PBEsol run on NdOSe2Te (P4/nmm, No. 129) finished: mean density of states in a window of roughly ±0.2 eV centred on E_F = 1.267 states/eV per atom, DOS spin polarization near E_F = 88.89 %, largest local spin magnetic moment μ_spin = 2.868 μ_B
LDA run on TaTiW6 (Cmmm, No. 65) finished: mean density of states in a window of roughly ±0.2 eV centred on E_F = 0.556 states/eV per atom
PBEsol run on AsGa2In2N3 (P3m1, No. 156) finished: mean density of states in a window of roughly ±0.2 eV centred on E_F = 0.096 states/eV per atom, Hill-averaged shear modulus G_H = 46.08 GPa, Hill Young's modulus E_H = 122.0 GPa, elastic constant C11 = 180.7 GPa, elastic constant C12 = 81.67 GPa, elastic constant C13 = 74.59 GPa
OFR2 run on GaSbSn (P-3m1, No. 164), -1.5% uniaxial strain along [1-100] finished: mean density of states in a window of roughly ±0.2 eV centred on E_F = 0.026 states/eV per atom, ΔE vs. the undeformed cell = 1.446 meV per atom, uniaxial stress (+ tensile, − compressive) = -1.014 GPa
r2SCAN run on WInO4 (Cmmm), +3% biaxial strain in the (001) plane finished: mean density of states in a window of roughly ±0.2 eV centred on E_F = 0.173 states/eV per atom, ΔE vs. the undeformed cell = 20.74 meV per atom, mean in-plane normal stress in the tension-positive convention = 9.159 GPa
LDA run on Al2CuTi (Fm-3m, No. 225) finished: mean density of states in a window of roughly ±0.2 eV centred on E_F = 0.863 states/eV per atom, mean Fermi speed = 2.799 10⁵ m/s
PBEsol run on B2Co2NSr (I4/mmm, No. 139), at 5 GPa finished: mean density of states in a window of roughly ±0.2 eV centred on E_F = 0.716 states/eV per atom
r2SCAN run on V5Si (R-3m), on the lattice of Ti5Si (remark: doubtful: a control may not isolate what it is meant to, or may not be quite as described) finished: mean density of states in a window of roughly ±0.2 eV centred on E_F = 1.344 states/eV per atom